Computed values

Within vdW-DF3-opt2, intermetallic Ru2NiAl2 (I4mm) (uniaxial [001] strain of -2.4%) is found to have an electronic density of states near the Fermi level (within about 0.2 eV) of 1.088 states/eV per atom.

intermetallic CrSn2 (P6_222) (-1.5% (0001) biaxial strain) was studied in HSE, where its magnetic moment equals 1.15 μ_B/atom.